the Si adatom on Si-terminated C11b MoSi2(101), ideal cut, lowest-energy termination by PBEsol + transition-state theory with r2SCAN vibrations (remark: the same calculation in r2SCAN missed its lab check on pure metals' adatoms; this ideal face wouldn't be stable in equilibrium) -> log10 of the defect diffusivity along [010] in cm²/s at 300 °C -6.3